First-principles data

1. interstitial H in a non-crystalline In-Ga-Zn mixed oxide (In:Ga:Zn = 5:1:6 by moles of metal), sample-averaged, Fermi level at the conduction band minimum (n-type limit), ½H$_{2}$ reference: DD-PBE0 (remark: a learned potential made the glass; the activation energy is too high, to judge by measurements) lowest formation energy plus long-range migration barrier (charge +1) 0.24 eV
2. interstitial hydrogen in amorphous indium tin oxide (In:Sn = 9:1), structure 3, 153 atoms per cell, E$_{F}$ = E$_{C}$, μ = ½E(H$_{2}$): HSE06 (relaxed in HSE06) (remark: a learned potential made the glass; the activation energy is too high, to judge by measurements on In-Ga-Zn oxides) lowest formation energy plus long-range migration barrier (charge +1) -0.19 eV
3. H interstitial in amorphous In$_{2}$O$_{3}$, structure 6, 180 atoms per cell, E$_{F}$ = E$_{C}$, μ = ½E(H$_{2}$): HISS (remark: a learned potential made the glass; the activation energy is too high, to judge by measurements) lowest formation energy plus long-range migration barrier (charge +1) 0.12 eV
4. interstitial H in amorphous In-Al-Zn oxide (In:Al:Zn = 3:1:2), 154-atom sample no. 1, Fermi level at the conduction band minimum, against ½H2: DD-PBE0 (remark: a learned potential made the glass; the activation energy is too high, to judge by measurements on In-Ga-Zn oxides) lowest formation energy plus long-range migration barrier (charge +1) 0.65 eV
5. interstitial H in a non-crystalline In-Ga-Zn mixed oxide (In:Ga:Zn = 2:1:1 by moles of metal), structure 6, 171 atoms per cell, E$_{F}$ = E$_{C}$, μ = ½E(H$_{2}$): hybrid DFT (HSE06) (remark: a learned potential made the glass; the activation energy is too high, to judge by measurements) lowest formation energy plus long-range migration barrier (charge +1) 0.08 eV